Computed values

Pd6AgAu3 (P21/m)
functional: DFT-r2SCAN
PDOS(E_F) of palladium 4d orbitals per eV per atom of Pd: 1.13
PDOS(E_F) of silver 4d orbitals per eV per atom of Ag: 0.076
PDOS(E_F) of gold 5d orbitals per eV per atom of Au: 0.19

Na14Mg2O9 (P-3, #147)
functional: DFT-r2SCAN
V_zz at the Mg nucleus: -0.129 ×10²¹ V/m²
asymmetry parameter of the electric field gradient at Mg: 0.00
magnitude of e²qQ/h at the Mg site: 0.622 MHz
highest nuclear quadrupole resonance frequency of magnesium: 0.186 MHz

PrScTeO6 (P-31c, #163)
functional: DFT-r2SCAN
m_e* (DOS): 1.2 m_e
CB effective density of states at 300 K: 3.2e+19 per cm³
splitting between the lowest and second-lowest conduction bands: 0.20 eV
hole eff. mass: 3.3 m_e
hole DOS effective mass: 5.4 m_e
N_V (300 K): 3.2e+20 per cm³

Cs6US6 (R-3, #148)
functional: r2SCAN+rVV10
bulk modulus B: 24 GPa